Calculated properties

With r2SCAN meta-GGA, we obtain for an As-on-Ge substitution (site 1 of 3) in orthorhombic La$_2$Ni$_3$RhGe$_4$ (C222) (1 in 12) a density of states within about 0.4 eV of the Fermi level of 0.594 states/eV per atom.
With DFT (PBEsol), we obtain for cubic ZnO$_2$ a lattice constant a of 4.877 Å, a density of 5.576 g/cm³, a mean distance to the nearest neighbour of 1.689 Å and a mean distance from Zn to its 6 nearest neighbours of 2.099 Å. In the lab, ZnO2 (Pa-3) shows a = 4.871 Å (cubic, X-ray diffraction) and a density of 5.6 g/cm³ (cubic, X-ray density, Z = 4).
With vdW-DF-cx, we obtain for the (010) surface of Ga2AlP3 (Cc) (11.6 Å film) a theoretical smallest direct gap of 1.746 eV.
With r2SCAN meta-GGA, we obtain for a neutral Rb vacancy in CsRbK2Cl4 (P2/m) (32-atom cell) a net spin moment of the cell of 1 μB and a largest spin moment on one atom of 0.122 μB.
Calculations on the (010) surface of orthorhombic SrAgAl$_2$Si (Imm2) (8.8 Å film) with r2SCAN+SOC yield a density of states within about 0.2 eV of the Fermi level of 0.308 states/eV per atom.
Calculations on a Rh-on-Mg substitution in zinc-blende MgSe (F$\bar{4}$3m) (12.5% Rh) with DFT (PBEsol) yield a net spin moment of the cell of 2.916 μB and a largest spin moment on one atom of 1.588 μB.
With DFT (PBEsol), we obtain for the (010) surface of monoclinic CsK$_4$H$_5$ (C2/m) (8.1 Å film) an electron affinity of 0.85 eV.
With HSE06 hybrid DFT, we obtain for the (110) surface of cubic NaCaCoH$_6$ (F$\bar{4}$3m) (7.3 Å film) a theoretical band gap of 4.39 eV.